Calculations on monoclinic Li2P2S6 (space group C2/m) with r2SCAN yield a formation enthalpy of -0.68 eV atom⁻¹.
With HSE06, we obtain for monoclinic Bi2ZrMoO8 (space group C2) a formation enthalpy of -1.98 eV atom⁻¹.
Calculations on BaPdCuSb2 (space group I-4m2) with r2SCAN+rVV10 yield a formation enthalpy of -0.69 eV atom⁻¹.
With r2SCAN, we obtain for tetragonal BiOBr (space group P4/nmm) a formation enthalpy of -1.24 eV atom⁻¹. Measurements on it find a formation enthalpy of -297 kJ/mol.